Simulation summary

fergusonite ytterbium tantalate (space group No. 15) was studied in r2SCAN shifted to the HSE06 gap, where its refractive index at 589 nm (at 58° from a) equals 1.94, its refractive index at 589 nm (along b) equals 1.95 and its refractive index at 589 nm (at 17° from c) equals 2.01.
Within DFT-r2SCAN, orthorhombic Nb14RhGa (space group No. 65) is found to have a field gradient Vzz (Rh) of 4.33 ×10²¹ V/m², a field gradient's asymmetry (Rh) of 0.52, a field gradient Vzz (Ga) of 4.68 ×10²¹ V/m², a field gradient's asymmetry (Ga) of 0.25, a quadrupole coupling size (Ga) of 19.4 MHz and a highest NQR line (Ga) of 9.79 MHz.
Within DFT-r2SCAN, orthorhombic LaAgGa (space group No. 44) is found to have an interband ε2 (3 eV) of 9.6 and an interband ε2 (5 eV) of 6.8.
Within DFT-r2SCAN, Eu3Ni4Ga4 (space group I-43m) is found to have an elastic constant (C11) of 133 GPa, an elastic constant (C12) of 61.7 GPa and an elastic constant (C44) of 39.2 GPa.